Computed values

With r2SCAN meta-GGA, we obtain for a zinc atom occupying a gallium lattice site complexed with a zinc atom occupying a gallium lattice site (Zn_Ga–Zn_Ga) in GaN (most stable configuration of each charge state) (remark: not checked against measurements) a trace of the relaxation volume tensor for q = -1, EF at the VBM of 2.7 Å^3, a relaxation volume in charge state -1 with the Fermi level at the conduction band minimum of -3.0 Å^3, a dΔE_f/dε for (001) in-plane biaxial strain (positive in tension), q = -1, εF = 0 at the VBM of 13 meV/%, a lowest slope of formation energy vs. tensile strain among defect orientations, uniaxial stress along [100], charge -1, Fermi level at the valence band maximum of -16 meV/% and an upper limit over orientations of the formation energy vs. tensile strain slope, uniaxial stress along [100], charge -1, Fermi energy at the valence band edge of 46 meV/%. With HSE06 hybrid DFT, we obtain for a tellurium substitutional complexed with a tellurium substitutional (Te_Si–Te_Si) in Si (most stable configuration of each charge state) a relaxation volume in charge state 0 of 22.0 Å^3, a slope of the defect formation energy versus biaxial strain in the (001) plane (tensile positive) for charge state 0 of -169 meV/%, a minimum ∂E_form/∂ε over orientations, uniaxial tension along [110] with lateral relaxation, charge state 0 of -81 meV/% and a strain derivative of the defect formation energy for uniaxial stress along [110] (tensile strain positive), charge state 0, maximum over defect orientations of -78 meV/%. With DD-r2SCAN, we obtain for an interstitial hydrogen atom complexed with a hafnium atom occupying a silicon lattice site (H_i–Hf_Si) in α-quartz SiO2 (P3221) (most stable configuration of each charge state) (remark: not checked against measurements) a trace of the relaxation volume tensor for q = -1, EF at the VBM of 31.1 Å^3, a relaxation volume in charge state -1 with the Fermi level at the conduction band minimum of 10.4 Å^3, a dΔE_f/dε for (001) in-plane biaxial strain (positive in tension), q = -1, εF = 0 at the VBM of -110 meV/%, a lowest slope of formation energy vs. tensile strain among defect orientations, uniaxial stress along [100], charge -1, Fermi level at the valence band maximum of -86 meV/% and an upper limit over orientations of the formation energy vs. tensile strain slope, uniaxial stress along [100], charge -1, Fermi energy at the valence band edge of -13 meV/%. With r2SCAN meta-GGA, we obtain for a sodium atom occupying a zinc lattice site complexed with a silver atom occupying a zinc lattice site (Na_Zn–Ag_Zn) in zinc blende ZnS (most stable configuration of each charge state) (remark: not checked against measurements) a relaxation volume in charge state 0 of 20.6 Å^3, a (dE_f/dε_∥)_min over orientations, (001) biaxial strain, tension positive, q = 0 of -122 meV/%, a max. slope of formation energy vs. (001) biaxial tensile strain across orientational variants of the defect, charge 0 of 2 meV/%, a minimum ∂E_form/∂ε over orientations, uniaxial tension along [110] with lateral relaxation, charge state 0 of -76 meV/% and a strain derivative of the defect formation energy for uniaxial stress along [110] (tensile strain positive), charge state 0, maximum over defect orientations of 44 meV/%.